DFT results

YMnFeGe$_{2}$ (space group I-4m2), -0.75% biaxial strain in the (001) plane | HSE06 | calculated bandgap energy: 0.00 eV
Y$_{2}$V$_{2}$O$_{7}$ (space group Fd-3m), +0.75% biaxial strain in the (111) plane | PBEsol | calculated bandgap energy: 0.00 eV
Co$_{6}$PtPd (space group P4/mmm) | LDA | calculated bandgap energy: 0.00 eV
In$_{2}$Al$_{5}$Sb$_{6}$As (space group R3m), -1.5% biaxial strain in the (0001) plane | PBEsol0 | calculated bandgap energy: 1.32 eV
ZnTiO3 (space group R32) | r2SCAN | calculated bandgap energy: 2.52 eV [experimental value: ZnTiO3 (R-3): band gap 3.1 eV]
lithium orthoniobate (Li$_{3}$NbO$_{4}$) (space group P2/c) | mBJ | calculated bandgap energy: 4.85 eV
Rb$_{2}$Sc$_{2}$Bi$_{2}$S (space group I4/mmm), on the lattice of Cs2Sc2Bi2S | r²SCAN-L | calculated bandgap energy: 0.00 eV
SrCaP$_{4}$ (space group C2), at 1 GPa | HSE12 | calculated bandgap energy: 0.00 eV
Sc$_{4}$AlSeS$_{2}$ (space group P2/m) | LDA | calculated bandgap energy: 0.00 eV
KC$_{2}$N$_{2}$I (space group C2/m), -1% uniaxial strain along [010] | DD-RSH-CAM | calculated bandgap energy: 7.75 eV
Ni$_{8}$Si (space group I4/mmm) | PBEsol+SOC | calculated bandgap energy: 0.00 eV
C7H5NO5 (space group P-1), +0.8% biaxial strain in the (100) plane | optB88-vdW | calculated bandgap energy: 2.57 eV